Task: estimate the r2SCAN result for ZnMgBaS₃ [No. 63].
Answer: Vzz(Ba) 2.26 ×10²¹ V/m², barium electric field gradient (EFG) asymmetry parameter 0.18, Ba quadrupolar coupling magnitude 12.9 MHz, highest-frequency Ba NQR line 6.49 MHz, Vzz(Mg) 0.20 ×10²¹ V/m² and magnesium electric field gradient (EFG) asymmetry parameter 0.95

Q: What does r2SCAN give for PbAg₂K₃F₉ [No. 164]?
A: The Vzz(Ag) is -0.83 ×10²¹ V/m², the silver electric field gradient (EFG) asymmetry parameter is 0.00, the Vzz(Pb) is -9.30 ×10²¹ V/m² and the lead electric field gradient (EFG) asymmetry parameter is 0.00.

Task: estimate the r2SCAN result for Rb4Au3Cd [Pmm2].
Answer: Vzz(Cd) 8.83 ×10²¹ V/m² and cadmium electric field gradient (EFG) asymmetry parameter 0.87

Q: What does r2SCAN+rVV10 give for ZnIn2S4 [P63mc]?
A: The Vzz(Zn) is 8.50 ×10²¹ V/m², the zinc electric field gradient (EFG) asymmetry parameter is 0.00, the Zn quadrupolar coupling magnitude is 25.1 MHz and the highest-frequency Zn NQR line is 7.53 MHz.

Q: What does r2SCAN give for PbNa₃K₂ [No. 166]?
A: The Vzz(K) is 1.29 ×10²¹ V/m², the potassium electric field gradient (EFG) asymmetry parameter is 0.00, the K quadrupolar coupling magnitude is 1.88 MHz, the highest-frequency K NQR line is 0.941 MHz, the Vzz(Na) is -1.34 ×10²¹ V/m² and the sodium electric field gradient (EFG) asymmetry parameter is 0.19.

Task: estimate the r2SCAN result for Mn2FeB2 [P4/mbm].
Answer: Vzz(Mn) -2.25 ×10²¹ V/m², manganese electric field gradient (EFG) asymmetry parameter 0.37, Mn quadrupolar coupling magnitude 18.0 MHz, highest-frequency Mn NQR line 5.25 MHz, Vzz(Fe) -0.52 ×10²¹ V/m² and iron electric field gradient (EFG) asymmetry parameter 0.00

Q: What does r2SCAN give for Mn₁₀ZrSi₂ [No. 4]?
A: The Vzz(Zr) is 2.88 ×10²¹ V/m², the zirconium electric field gradient (EFG) asymmetry parameter is 0.45, the Zr quadrupolar coupling magnitude is 12.2 MHz and the highest-frequency Zr NQR line is 3.54 MHz.

Task: estimate the r2SCAN result for MnZr₃N [No. 63].
Answer: Vzz(Mn) 3.72 ×10²¹ V/m², manganese electric field gradient (EFG) asymmetry parameter 0.43, Mn quadrupolar coupling magnitude 29.7 MHz, highest-frequency Mn NQR line 8.61 MHz, Vzz(N) -0.38 ×10²¹ V/m² and nitrogen electric field gradient (EFG) asymmetry parameter 0.60

Q: What does r2SCAN give for Rh₂BaGeAs [No. 107]?
A: The Vzz(Ba) is -9.81 ×10²¹ V/m², the barium electric field gradient (EFG) asymmetry parameter is 0.00, the Ba quadrupolar coupling magnitude is 56.0 MHz, the highest-frequency Ba NQR line is 28.0 MHz, the Vzz(Rh) is 0.99 ×10²¹ V/m² and the rhodium electric field gradient (EFG) asymmetry parameter is 0.38.

Task: estimate the r2SCAN+rVV10 result for C8H6ClNO [P21/c].
Answer: Vzz(O) -13.5 ×10²¹ V/m², oxygen electric field gradient (EFG) asymmetry parameter 0.41, O quadrupolar coupling magnitude 8.36 MHz, highest-frequency O NQR line 2.43 MHz, Vzz(N) -6.02 ×10²¹ V/m² and nitrogen electric field gradient (EFG) asymmetry parameter 0.38

Q: What does r2SCAN give for HfFe₂Sb [No. 194]?
A: The Vzz(Fe) is -3.59 ×10²¹ V/m², the iron electric field gradient (EFG) asymmetry parameter is 0.38, the Vzz(Hf) is -1.97 ×10²¹ V/m², the hafnium electric field gradient (EFG) asymmetry parameter is 0.74, the Hf quadrupolar coupling magnitude is 160 MHz and the highest-frequency Hf NQR line is 32.4 MHz.

Task: estimate the r2SCAN result for LiEu2IrO6 [P21/c].
Answer: Vzz(Li) -0.06 ×10²¹ V/m², lithium electric field gradient (EFG) asymmetry parameter 0.37, Li quadrupolar coupling magnitude 0.057 MHz and highest-frequency Li NQR line 0.029 MHz

Q: What does r2SCAN+U give for Na4Cu(P3O9)2·4H2O [P-1]?
A: The Vzz(Cu) is -22.0 ×10²¹ V/m², the copper electric field gradient (EFG) asymmetry parameter is 0.46, the Cu quadrupolar coupling magnitude is 117 MHz and the highest-frequency Cu NQR line is 60.7 MHz.

Task: estimate the r2SCAN result for NiY₂ [No. 36].
Answer: Vzz(Ni) 2.38 ×10²¹ V/m², nickel electric field gradient (EFG) asymmetry parameter 0.92, Ni quadrupolar coupling magnitude 9.30 MHz and highest-frequency Ni NQR line 5.27 MHz

Task: estimate the r2SCAN result for Pb4ZrTi3O12 [I4mm].
Answer: Vzz(Pb) -9.76 ×10²¹ V/m², lead electric field gradient (EFG) asymmetry parameter 0.01, Vzz(Zr) 6.58 ×10²¹ V/m², zirconium electric field gradient (EFG) asymmetry parameter 0.00, Zr quadrupolar coupling magnitude 28.0 MHz and highest-frequency Zr NQR line 8.40 MHz

Q: What does r2SCAN give for GaNbRu₂ [No. 123]?
A: The Vzz(Ru) is -6.38 ×10²¹ V/m², the ruthenium electric field gradient (EFG) asymmetry parameter is 0.00, the Ru quadrupolar coupling magnitude is 71.0 MHz, the highest-frequency Ru NQR line is 21.3 MHz, the Vzz(Nb) is 4.98 ×10²¹ V/m² and the niobium electric field gradient (EFG) asymmetry parameter is 0.00.